First-principles data

We ran DFT-PBEsol on monoclinic NiCoFe₂B₄ (Pm, No. 6) (+2% biaxial strain parallel to (010)) (remark: doubtful) and found that its ΔE vs. the undeformed cell is 7.334 meV/atom. When a sheet of Ge2SSe (+1% biaxial strain in its plane) is calculated with DFT-PBEsol, the ΔE vs. the undeformed cell is 1.255 meV/atom and the mean normal membrane stress (tension positive) is 0.658 N/m. We ran DFT (LDA) on a 2D sheet of GaTlS₂ (biaxially strained in plane by +1%) and found that its ΔE vs. the undeformed cell is 1.413 meV/atom and its mean normal membrane stress (tension positive) is 0.857 N/m. We ran PET-OMAD-S (machine-learned potential) on Al6SiGe (P-6m2) (+3% uniaxial strain along [1-100], other dimensions held) and found that its ΔE vs. the undeformed cell is 4.358 meV/atom and its σ_uniaxial (tensile > 0) is 2.687 GPa. We ran PET-OMat-S (machine-learned potential) on A-type Nd₂O₃ (+1.5% biaxial strain parallel to (0001)) and found that its ΔE vs. the undeformed cell is 4.764 meV/atom and its mean biaxial stress (tension positive) is 3.255 GPa. When monoclinic NiCo₂RuSi₈ (C2/m, No. 12) (+2% biaxial strain parallel to (100)) is calculated with PET-OMat-S (machine-learned potential), the ΔE vs. the undeformed cell is 7.088 meV/atom and the mean biaxial stress (tension positive) is 4.462 GPa. We ran PET-OMAD-S (machine-learned potential) on orthorhombic VTiSi₄ (F222, No. 22) (+2% biaxial strain parallel to (100)) and found that its ΔE vs. the undeformed cell is 11.36 meV/atom and its mean biaxial stress (tension positive) is 6.734 GPa. When monoclinic ordered Hf₀.₂₅Ti₀.₇₅N (C2/m, No. 12) (-2.4% biaxial strain parallel to (100)) is calculated with GFN1-xTB (tight binding), the ΔE vs. the undeformed cell is 12.62 meV/atom and the mean biaxial stress (tension positive) is -10.11 GPa.